r2SCAN+rVV10//rev-vdW-DF2 run on RuI2(ads) → RuI(ads) + I(ads) on the Ru(0001) surface (remark: this method puts whole depositions too far uphill; a pose with a barely broken bond is lower) finished: reaction energy for separately adsorbed reactants and products = -0.05 eV
optB88-vdW//rev-vdW-DF2 run on *Si(CH3)(OC(CH3)(CHC(CH3)(O))) → *SiOC(CH3)(CHC(CH3)(O)) + *CH3 step on copper (111) (remark: not checked against measurements) finished: reaction energy for separately adsorbed reactants and products = 1.19 eV